compound & space group & method & result \\
\hline
stannite Cu2CdGeSe4 & I-42m & r2SCAN+rVV10 & particle elongation (Gibbs–Wulff construction) 1; flatness of the Wulff construction 1.35; mean surface energy of the equilibrium morphology 0.57 J m⁻²; ΔEf (5 nm particle) -0.296 eV atom⁻¹; equilibrium crystal shape (ECS) sphericity Ψ 0.94; {001} Wulff area fraction 19.4 % \\
Sc2PdAl & P4/mmm & r²SCAN & particle elongation (Gibbs–Wulff construction) 1; flatness of the Wulff construction 1.056; mean surface energy of the equilibrium morphology 1.40 J m⁻²; ΔEf (5 nm particle) -0.490 eV atom⁻¹; equilibrium crystal shape (ECS) sphericity Ψ 0.95 \\